Compound, System, Theory, Remark, E_vac − E_VBM averaged over both surfaces [eV], Electron affinity referenced to the mean vacuum level of the two surfaces [eV], Theoretical band-gap energy (counting any surface states) [eV]
a free-standing (201) film of 12 cation layers cut from antipolar orthorhombic (Pbca) HfO2, "indexed on a 10.0 × 5.2 × 5.0 Å cell, bare", one-shot HSE06 on r2SCAN+rVV10 orbitals and geometries, not checked against measurements; the k-mesh can miss a band edge, 6.89, 1.55, 5.33